Simulation summary

In4Se3S3 (P3m1, no. 156) was studied in r2SCAN+rVV10, where its theoretical density equals 5.11 g/cc, its decomposition energy ΔEd (compound minus competing phases) equals 16 meV/atom and its cohesive energy equals 3.50 eV atom⁻¹.